Simulation summary

Calculations on n-type carriers in tetragonal CuLaOS (P4/nmm, no. 129) with r2SCAN + SOC yield a thermopower S with 1e+18 carriers/cm³ at 900 K of -608 μV K⁻¹, a thermopower S with 1e+19 carriers/cm³ at 900 K of -410 μV K⁻¹, a thermopower S with 1e+20 carriers/cm³ at 900 K of -217 μV K⁻¹ and a thermopower S with 1e+21 carriers/cm³ at 900 K of -88 μV K⁻¹.
Calculations on n-type carriers in tetragonal CdAg2GeTe4 (I-4, no. 82) with HSE06 + SOC yield a thermopower S with 1e+18 carriers/cm³ at 900 K of -352 μV K⁻¹, a thermopower S with 1e+19 carriers/cm³ at 900 K of -316 μV K⁻¹, a thermopower S with 1e+20 carriers/cm³ at 900 K of -179 μV K⁻¹ and a thermopower S with 1e+21 carriers/cm³ at 900 K of -76 μV K⁻¹.